- LiNbO3-type LiO3Ta, rhenium substitutional on lithium: DD-RSH-CAM (remark: this charge state isn't settled) d_min(Re–O), q = +6 1.76 Å, displacement of Re from the lattice site in charge state +6 0.22 Å, d_min(Re–O), q = +5 1.75 Å, displacement of Re from the lattice site in charge state +5 0.22 Å, d_min(Re–O), q = +4 1.85 Å, displacement of Re from the lattice site in charge state +4 0.23 Å